diamond cubic Si (Fd-3m), B on Si's site next to Ga on Si's site, net spin 1 μB at charge -1 and 0 μB at charge -2 | HSE06 + one-dimensional multiphonon theory (remark: the pair isn't bound at some charges; the carrier changes its orbital on the way; from an extrapolated curve; other routes probably dominate; such values missed their lab check badly, and real capture can be far faster) | direct nonradiative multiphonon electron capture cross section at T = 300 K, initial charge state -1 3.4e-20 cm² | direct nonradiative multiphonon electron capture cross section at T = 150 K, initial charge state -1 4.9e-22 cm² | direct nonradiative multiphonon electron capture cross section at T = 450 K, initial charge state -1 3e-19 cm² | C<sub>n</sub> (300 K, direct multiphonon capture, defect charge q = -1 before capture) 7e-13 cm³/s | local Arrhenius activation energy of the electron-capture cross-section σ<sub>n</sub> at about 300 K, trap charge -1 before capture 0.15 eV